DFT results

Q: What does HISS give for the InPtSr (001) surface (P2₁3) (7.0 Å slab)?
A: The calculated band gap Eg is 0.00 eV.

Q: What does r2SCAN0 give for the point defect C_Ge (site 3 of 3) in SnGe₆Si (I-4) (1 out of 24)?
A: The calculated largest eigenvalue gap in the neighborhood of the Fermi level is 1.283 eV and the calculated energy gap between occupied and unoccupied states is 1.283 eV.

Task: estimate the HISS+SOC result for the point defect Pd_Zr in CdI2-type ZrTe₂ (1 out of 9).
Answer: average DOS within approximately ±0.4 eV of the Fermi level 0.211 states/eV per atom

Q: What does DFT (PBEsol) give for a neutral Te vacancy (next to 1 Sn and 3 V) in V3CrSnTe8 (R3m) (26-atom cell, from the pure elements) (remark: doubtful: this method may have relaxed the cell to another structure than the given one)?
A: The defect formation energy is 1.22 eV.

Q: What does DFT (r2SCAN) give for PtRhRu₃ (P3m1)?
A: The average DOS within approximately ±0.4 eV of the Fermi level is 1.049 states/eV per atom.

Task: estimate the hybrid DFT (HSE06) result for the (11-20) surface of KIrS2 (P-3m1) (7.3 Å film).
Answer: calculated band gap Eg 1.41 eV

Q: What does rVV10 give for a sheet of MnPdO4 (C2/m) (1 layer) (remark: not the ground state; doubtful)?
A: The hole effective mass (harmonic mean over directions) is 5.032 m_e.

Q: What does hybrid DFT (HSE06) give for the point defect S_N (site 1 of 4) in Ti₅HfN₄O₆ (Cm) (1 out of 12) (remark: doubtful: it includes the strain energy of another functional's geometry)?
A: The substitutional energy is 1.63 eV.

Task: estimate the DFT (r2SCAN) result for a neutral Ba vacancy (next to 3 Au) in Ba8Au5Ag (I-4) (28-atom cell).
Answer: average DOS within approximately ±0.4 eV of the Fermi level 0.750 states/eV per atom

Task: estimate the DFT (r2SCAN) result for the CoMoTa₂ (110) surface (P4/mmm) (4.5 Å slab).
Answer: E_surf 2.50 J m⁻²

Q: What does WC give for a neutral F vacancy in BaSrCu2S2F2 (P4mm) (32-atom cell) (remark: doubtful: a missing or small moment may come from starting with too little spin, or none)?
A: The M_tot per cell is 0.001 μ_B and the maximum local spin moment is 0.000 μ_B.

Task: estimate the mBEEF result for the point defect Mg_Li in Ni₂LiP₂ (I4/mmm) (1 out of 5) (remark: doubtful: it includes the strain energy of another functional's geometry).
Answer: substitutional energy 0.18 eV

Task: estimate the r2SCAN+D3(BJ) result for the point defect Se_W× in VWS₃Se (Imm2) (24-atom host supercell, chemical potentials taken from the elemental phases).
Answer: defect formation energy 6.32 eV

Task: estimate the HSEsol result for the (101) surface of NbW4Mo5 (P4/mmm) (9.3 Å film) (remark: doubtful: it includes the strain energy of another functional's geometry).
Answer: E_surf 4.14 J m⁻²

Task: estimate the DFT (PBEsol) result for the point defect Zn_Mg× (next to 1 Ir, 3 Mg and 12 Zn) in Zn₈IrMg₃ (P3m1) (periodic cell with 36 atoms).
Answer: average DOS within approximately ±0.4 eV of the Fermi level 0.272 states/eV per atom

Task: estimate the DFT (PBEsol) result for Al₅Cu₅Ag₂ (P3m1).
Answer: average DOS within approximately ±0.4 eV of the Fermi level 0.333 states/eV per atom

Q: What does HISS give for the NiGdO₃ (100) surface (Pnma) (5.5 Å slab)?
A: The calculated band gap Eg is 2.18 eV.

Task: estimate the DFT (r2SCAN) result for Zn₂CdSe₃ (I-4m2).
Answer: cell length a 4.097 Å and lattice constant c 17.62 Å

Task: estimate the hybrid DFT (HSE06) result for the point defect Ge_Bi in Ba₂SrNBi (P2/m) (1 out of 6).
Answer: calculated energy gap between occupied and unoccupied states 0.000 eV

Q: What does HSEsol give for IrTaSi (F-43m)?
A: The calculated largest eigenvalue gap in the neighborhood of the Fermi level is 1.401 eV and the calculated energy gap between occupied and unoccupied states is 1.401 eV.

Task: estimate the DFT-LDA result for the GaCoMnNb (110) surface (F-43m) (8.3 Å slab).
Answer: average DOS within approximately ±0.2 eV of the Fermi level 0.889 states/eV per atom, spin polarization P close to the Fermi level -24.77 % and maximum local spin moment 3.093 μ_B

Q: What does optB86b-vdW+U give for Ba2NiN2 (I4/mmm)?
A: The maximum local spin moment is 1.272 μ_B.

Task: estimate the hybrid DFT (HSE06) result for the IrHf₂Si₂ (100) surface (P4/mbm) (12.4 Å slab).
Answer: calculated band gap Eg 0.00 eV

Task: estimate the DFT (r2SCAN) result for the point defect V_Ca× in Au₃Y₂Ca₂ (R-3m) (periodic cell with 28 atoms).
Answer: maximum host-atom displacement 0.251 Å